Simulation summary

Crystal  Space group  Case  Theory  Remark  Result
cubic FeTa$_{4}$S$_{8}$  F$\bar{4}$3m  -  PET-OMat-S (machine-learned potential)  -  volume 19.4 Å³/atom
orthorhombic Sn$_{3}$Ag$_{12}$Sb  Pmm2  uniaxially strained by +0.8% along [001]  PBEsol  -  volume 18.3 Å³/atom
tetragonal Hf$_{2}$GeSiO$_{8}$  I$\bar{4}$  -  MACE-MPA-0 (machine-learned potential)  -  shear modulus (Hill average) 96.48 GPa; Young's modulus (Hill average) 253.0 GPa; elastic constant C11 411.2 GPa; elastic constant C12 168.2 GPa; elastic constant C13 140.2 GPa; elastic constant C33 312.1 GPa
tetragonal Mg$_{4}$CdO$_{5}$  I$\bar{4}$m2  ε$_{biax}$ = -0.8% in the (001) plane  SCAN  doubtful  hole mass (harmonic mean over directions) 1.602 m_e
trigonal AlIn$_{3}$PAs$_{3}$  P3m1  -  PBEsol  doubtful: the gap is so narrow that the bands may be inverted  hole mass (harmonic mean over directions) 0.065 m_e
trigonal Be$_{3}$Cd$_{3}$S$_{5}$Se  P3m1  uniaxially strained by +1% along [0001]  PET-MAD-S 1.6 (machine-learned potential)  -  energy relative to the unstrained cell 0.841 meV/atom; uniaxial stress, positive in tension 1.364 GPa
CuAu-type GaInAs$_{2}$  -  -  LDA  doubtful: the run may have ended in a false, metastable or unconverged electronic or spin state  longitudinal speed of sound in a polycrystal 4.427 km/s; transverse speed of sound in a polycrystal 2.381 km/s; elastic Debye temperature 271.7 K
hexagonal MoN  P6$_{3}$/mmc  ε$_{biax}$ = -1% in the (0001) plane  LDA  without LO-TO splitting  highest zone-center phonon frequency 642 cm-1